With LAK on r2SCAN geometries, we obtain for a Ga atom (bonded to 5 O; 3.64 Å from the defect) at an O vacancy (charge +2; the missing O was bonded to 1 In and 2 Ga; nearest metals Ga at 2.3 Å, Ga at 2.3 Å, Ga at 2.6 Å, Ga at 2.8 Å and In at 3.1 Å) in a-In-Ga-O (cation ratio In:Ga = 1:1) (remark: such values missed their lab check; a learned potential made the glass) a ⁷¹Ga QCC (C_Q) of -28.1 MHz.